EuPdSi₃ (Cmmm) by PBE+U => unit-cell edge length a 4.068 Å, cell parameter along the b axis 22.41 Å, length of lattice vector c 4.255 Å